First-principles data

We ran DFT (PBE) on a neutral Li interstitial in 2H-carborundum (biaxially strained by +1.5% in the (0001) plane, cell of 36 atoms) and found that its maximum host-atom displacement Δr_max is 0.104 Å.

We ran DFT (r2SCAN) on a neutral C interstitial in BaAl2 (Fd-3m) (24-atom cell) and found that its maximum host-atom displacement Δr_max is 0.286 Å.

We ran DFT (r2SCAN) on a neutral Cu interstitial in Cu2TlTe2 (I4/mmm) (25-atom cell) and found that its maximum host-atom displacement Δr_max is 0.402 Å.

When a neutral Mo interstitial in SiMoN2 (P3m1) (36-atom cell) is calculated with DFT (PBE), the maximum host-atom displacement Δr_max is 1.800 Å.

When the neutral O vacancy (4-fold site) in orthorhombic yttrium nickelate (supercell of 40 atoms) is calculated with DFT (PBE), the maximum host-atom displacement Δr_max is 0.125 Å.

We ran PBE+D3(BJ) on a neutral H interstitial in monoclinic ZrSn3S8 (C2/m) (supercell of 24 atoms) and found that its maximum host-atom displacement Δr_max is 0.160 Å.

When a neutral H interstitial in tetragonal LaOI (lanthanum oxide iodide) (P4/nmm) (supercell of 24 atoms) is calculated with PBE+D3(BJ), the maximum host-atom displacement Δr_max is 0.197 Å.

When a neutral Cu interstitial in zinc-blende aluminium phosphide (supercell of 54 atoms) is calculated with DFT (PBEsol), the maximum host-atom displacement Δr_max is 0.057 Å.

When the neutral Al self-interstitial in orthorhombic Al3P2As (C222) (supercell of 24 atoms) is calculated with DFT (PBEsol), the maximum host-atom displacement Δr_max is 0.234 Å.

When a neutral N interstitial in A15 trimolybdenum silicide (Pm-3n) (supercell of 32 atoms) is calculated with DFT-LDA, the maximum host-atom displacement Δr_max is 0.399 Å.

We ran DFT (PBE) on a neutral Li interstitial in monoclinic Mg4CdS5 (Cm) (supercell of 30 atoms) and found that its maximum host-atom displacement Δr_max is 0.148 Å.

When a neutral B interstitial in MgCuSn (F-43m) (24-atom cell) is calculated with DFT (r2SCAN), the maximum host-atom displacement Δr_max is 0.468 Å.

We ran DFT (PBEsol) on the neutral Ga self-interstitial in rhombohedral InGa2AlSe6 (R3) (supercell of 30 atoms) and found that its maximum host-atom displacement Δr_max is 1.866 Å.

When a neutral Cu interstitial in monoclinic ScGaO3 (Cm) (supercell of 30 atoms) is calculated with DFT (PBE), the maximum host-atom displacement Δr_max is 0.649 Å.

We ran DFT (PBEsol) on the neutral In self-interstitial in orthorhombic Cs2AgInBr3Cl3 (Fmm2) (supercell of 30 atoms) and found that its maximum host-atom displacement Δr_max is 1.106 Å.

When the neutral Ba self-interstitial in tetragonal Ba2ZrHfO6 (P4/mmm) (supercell of 30 atoms) is calculated with DFT (PBEsol), the maximum host-atom displacement Δr_max is 0.616 Å.